crystal & case & method & remark & onset of the O K-edge absorption (where the cross-section reaches 0.25 Mb) [eV] & centroid of the O K-edge absorption (over 528 to 548 eV) [eV] & peak energy of the O K-edge absorption (1st of 3 peaks) [eV] & peak energy of the O K-edge absorption (2nd of 3 peaks) [eV] & peak energy of the O K-edge absorption (3rd of 3 peaks) [eV] \\
\hline
amorphous In-Ga-O with In:Ga = 3:1 & O atom (neighbours Ga at 1.94 Å (which has 5 O), In at 2.05 Å (6 O), In at 2.09 Å (6 O)), pristine, quenched model 7, 1 eV broadening, energies calibrated against the measured ZnO peak & LAK with a full core hole on r2SCAN geometries & such values missed their lab check; a learned potential made the glass & 531.53 & 538.56 & 533.6 & 537.7 & 540.9 \\